Computed values

Task: estimate the DFT (PBEsol) result for Rb2Sn2O3 [#166] (remark: doubtful).
Answer: ε_s 10.5

Task: estimate the DFT (PBEsol) result for ordered KBr0.25Cl0.75 [#229].
Answer: ε_s 8.7

Task: estimate the DFT (PBEsol) result for SbAsTa2O8 [#1].
Answer: ε_s 22.8

Task: estimate the DFT (PBEsol) result for HfGe2Si3N8 [#6].
Answer: ε_s 11.5

Q: What does DFT (PBE) give for PbGeTi2O6 [#107]?
A: The ε_s is 47.9.

Q: What does DFT (PBE) give for Cd2HfZrO6 [R3]?
A: The ε_s is 23.1.

Q: What does DFT (PBE) give for LiCuCl2 [P3m1]?
A: The ε_s is 6.2.

Q: What does r²SCAN+D3(BJ) give for ordered Cd0.25Mg0.75Te [#6]?
A: The ε_s is 7.8.

Q: What does DFT (PBE) give for zinc-blende GaN [#216]?
A: The ε_s is 11.1.
In the lab, GaN (F-43m) shows a static permittivity of 9.4 (zincblende, 300 K).

Task: estimate the DFT (PBE) result for KNaTe [#216].
Answer: ε_s 7.7

Task: estimate the r2SCAN meta-GGA result for ordered MgSn0.5Si0.5N2 [#4].
Answer: ε_s 9.3

Q: What does DFT (PBE) give for CdInAlO4 [#160] (remark: doubtful)?
A: The ε_s is 11.0.

Task: estimate the DFT (PBEsol) result for Sc2In3AlN6 [#12].
Answer: ε_s 49.5

Q: What does DFT (PBEsol) give for InGaAl4P6 [#156]?
A: The ε_s is 11.4.

Task: estimate the DFT (PBEsol) result for ordered ZnSe0.6Te0.4 [#44] (remark: doubtful).
Answer: ε_s 11.1

Q: What does DFT (PBEsol) give for YScO3 [#148]?
A: The ε_s is 18.2.
When YScO3 (amorphous) is measured, the static permittivity is 17 (film).